Simulation summary

CdZnSn2O6 in R3 / hybrid DFT (HSE06) / lowest q = 0 optical phonon frequency ν_opt (minus sign if imaginary) 109.2 cm⁻¹
In3Ga4P6As in R3m, (0001) biaxial strain, ε = -1.5% / DFT (r2SCAN) / lowest q = 0 optical phonon frequency ν_opt (minus sign if imaginary) 35.32 cm⁻¹
Cs2CaCdBi2 in P-4m2 / PET-OMAD-S (machine-learned potential) / lowest q = 0 optical phonon frequency ν_opt (minus sign if imaginary) 43.22 cm⁻¹ / mean κ_lat (T = 300 K) 0.853 W/(m K) / lattice thermal conductivity perpendicular to the c axis at 300 K 1.061 W/(m K) / c-axis κ_lat at 300 K 0.438 W/(m K) / average κL at 300 K (isotopically pure) 0.855 W/(m K)
HfNbSi in Ima2 / hybrid DFT (HSE06) / lowest q = 0 optical phonon frequency ν_opt (minus sign if imaginary) 124.0 cm⁻¹
CdLaLuSiO6 in R3 / SevenNet-0 (machine-learned potential) / lowest q = 0 optical phonon frequency ν_opt (minus sign if imaginary) 99.54 cm⁻¹
Cd4ZnSTe4 in R3m, (11-20) biaxial strain, ε = -1.5% / hybrid DFT (HSE06) / lowest q = 0 optical phonon frequency ν_opt (minus sign if imaginary) 22.34 cm⁻¹
PtZn2Cu4 in I4/mmm / DFT-PBEsol / lowest q = 0 optical phonon frequency ν_opt (minus sign if imaginary) 62.90 cm⁻¹ / phonon-limited basal-plane resistivity at 300 K 3.804 μΩ cm / phonon-limited electrical resistivity ρc at 300 K 54.70 μΩ cm / total EPC strength λ 0.116 / conduction-electron mean free path at 300 K 33.71 nm
RbBa2SbO in P4/mmm / DFT-PBEsol / lowest q = 0 optical phonon frequency ν_opt (minus sign if imaginary) -62.66 cm⁻¹
Ba2ZrPbO6 in I4/m / r²SCAN+rVV10 / lowest q = 0 optical phonon frequency ν_opt (minus sign if imaginary) 24.14 cm⁻¹
Ca2Zn3S4Se in I-4m2 / DFT-PBEsol / lowest q = 0 optical phonon frequency ν_opt (minus sign if imaginary) -31.70 cm⁻¹ / mean high-frequency relative permittivity 5.281 / n_avg (long-wavelength limit, mean over directions) 2.298 / birefringence Δn (ne − no) -0.027
Cs3K2AuSb2 in R-3m, -1.2% biaxial strain in the (0001) plane / DFT (r2SCAN) / lowest q = 0 optical phonon frequency ν_opt (minus sign if imaginary) 37.27 cm⁻¹ / mean high-frequency relative permittivity 6.271 / n_avg (long-wavelength limit, mean over directions) 2.504
Na2LaBiSe4 in P2/m / MACE-MPA-0 (machine-learned potential) / lowest q = 0 optical phonon frequency ν_opt (minus sign if imaginary) 39.41 cm⁻¹